tetragonal Ba3VO5 (P4/mmm) by r²SCAN+U -> maximum local moment m_max 0.78 Bohr magnetons, net magnetization 0.00 T, energy by which FM order is favored over the best competing order -55 meV per magnetic atom